First-principles data

Crystal & Symmetry & Theory & Result \\
\hline
monoclinic MoNb2Si2 & C2/m, no. 12 & r2SCAN & mass per unit volume 7.11 g/cm^3; signed distance to the hull of all other phases (positive above) 204 meV atom⁻¹; cohesion energy 5.98 eV per atom; N(E_F) 0.69 per eV per atom \\
tetragonal GaInPdTe4 & I-4, no. 82 & r2SCAN, of the electrons alone, at long wavelengths & linear birefringence 0.037; refractive index 3.430 \\